Computed values

Compound  System  Theory  Electron affinity χ [eV]
Bi2As4Se6Te3  sheet  DFT-LDA  5.2